Simulation summary

With r²SCAN+D3(BJ), we obtain for Hg3GeO4 (P1) (remark: without LO-TO splitting) a maximum zone-center phonon frequency (no LO-TO splitting) of 797 1/cm.

Calculations on SrCaZn2Cl8 (I-4) (+5.4% shear deformation between [001] and [110]) with r2SCAN yield a strain energy of 2.956 meV atom⁻¹ and a shear stress of 0.711 GPa.